First-principles data

formula, space group, method, random-phase approximation energy of formation relative to the DFT value [eV/atom]
CuZn2GaS4, I-42m, derived from ABINIT (r2SCAN) and from the RPA on formation and cohesion (on r2SCAN's orbitals), -0.03
chalcopyrite silver indium sulfide, -, derived from our DFT code (r2SCAN) and from the RPA on formation and cohesion (on r2SCAN's orbitals), 0.04
SrLaIn, "Pnma, orthorhombic", derived from our DFT code (r2SCAN) and from the RPA on formation and cohesion (on r2SCAN's orbitals), 0.081
Sc₅SbTe₅, "C2/m, monoclinic", derived from our DFT code (r2SCAN) and from the RPA on formation and cohesion (on r2SCAN's orbitals), 0.057
Li₆Nb₂O₇, "P1̄, triclinic", derived from VASP (r2SCAN) and from the RPA on formation and cohesion (on r2SCAN's orbitals), 0.023
antifluorite Mg2Ge, Fm-3m, derived from our DFT code (r2SCAN) and from the RPA on formation and cohesion (on r2SCAN's orbitals), -0.029
Ti₆PtSb, "Pm3̄, cubic", derived from VASP (r2SCAN) and from the RPA on formation and cohesion (on r2SCAN's orbitals), 0.043
Sc₃SbTe₃, "Pmmm, orthorhombic", derived from VASP (r2SCAN) and from the RPA on formation and cohesion (on r2SCAN's orbitals), 0.048
Sc₂GeSe, "I4₁/amd, tetragonal", derived from our DFT code (r2SCAN) and from the RPA on formation and cohesion (on r2SCAN's orbitals), 0.081
SrPt₄Ge₂, "P4₂/mnm, tetragonal", derived from our DFT code (r2SCAN) and from the RPA on formation and cohesion (on r2SCAN's orbitals), 0.034
HfOS (hafnium oxysulfide), "P2₁3, cubic", derived from our DFT code (r2SCAN) and from the RPA on formation and cohesion (on r2SCAN's orbitals), 0.037
cubic Laves phase CaNi₂, -, derived from VASP (r2SCAN) and from the RPA on formation and cohesion (on r2SCAN's orbitals), 0.023
TiV₇, "R3̄m, rhombohedral", derived from our DFT code (r2SCAN) and from the RPA on formation and cohesion (on r2SCAN's orbitals), 0.079
Ba₂InGaO₅, "Imma, orthorhombic", derived from our DFT code (r2SCAN) and from the RPA on formation and cohesion (on r2SCAN's orbitals), -0.047
Sc2CuS, R-3m, derived from VASP (r2SCAN) and from the RPA on formation and cohesion (on r2SCAN's orbitals), 0.035
SrLaTe₂, "P3̄m1, trigonal", derived from our DFT code (r2SCAN) and from the RPA on formation and cohesion (on r2SCAN's orbitals), 0.096
rock-salt TiC, Fm-3m, derived from VASP (r2SCAN) and from the RPA on formation and cohesion (on r2SCAN's orbitals), 0.071
TiCoPt, "Cmcm, orthorhombic", derived from our DFT code (r2SCAN) and from the RPA on formation and cohesion (on r2SCAN's orbitals), 0.001
GaAl(PO₄)₂, "C2, monoclinic", derived from our DFT code (r2SCAN) and from the RPA on formation and cohesion (on r2SCAN's orbitals), 0.00